First-principles data

BaFeTaO$_{5}$ (R$\bar{3}$m) by r2SCAN+U => largest atomic moment 4.06 μB, magnetisation 0.00 T, lead of parallel spins over the best other order -31.8 meV per magnetic atom